Calculated properties

Task: estimate the PET-OMat-S (machine-learned potential) result for BeTlCl3 (#12).
Answer: volume 27.7 Å³/atom

Q: What does r2SCAN meta-GGA give for a LaFe2Si(11-20) slab (#166) (t_film = 8.1 Å)?
A: The work function is 3.60 eV.

Task: estimate the DFT (PBEsol) result for Cd incorporated on the Ga sublattice (Cd_Ga) in Sc3GaO6 (#36) (1 in every 4 substituted).
Answer: calculated widest gap near the Fermi level 3.708 eV and calculated gap between filled and empty levels 0.000 eV

Task: estimate the r2SCAN+D3(BJ) result for As incorporated on the S sublattice (As_S) (site 4 of 8) in WMo2VS8 (#156) (1 in every 24 substituted).
Answer: density of states within about 0.4 eV of the Fermi level 0.158 states/eV per atom, spin polarisation near the Fermi level 24.33 %, net spin moment of the cell 2.586 μB and largest spin moment on one atom 0.839 μB

Task: estimate the HSE06 hybrid DFT result for In6N2AsPSb2 (#8).
Answer: density of states within about 0.4 eV of the Fermi level 0.132 states/eV per atom and energy of mixing from In3NAsSb and In3NPSb in the P3m1 structure 0.488 meV/atom

Task: estimate the mTASK result for a neutral vacancy on the I sublattice (V_I) (6-fold site) in Ba4BiI5 (#71) (periodic cell with 30 atoms).
Answer: net spin moment of the cell 1.006 μB and largest spin moment on one atom 0.031 μB

Q: What does SevenNet-l3i5+D3(BJ) (machine-learned potential) give for Sc4HfTiO10 (Amm2)?
A: The volume is 13.0 Å³/atom.

Q: What does PET-OMAD-S+D3(BJ) (machine-learned potential) give for an ultrathin sheet of ZrS2IBr (#2) (thickness of 2 layers)?
A: The cleavage energy is 0.43 J/m2.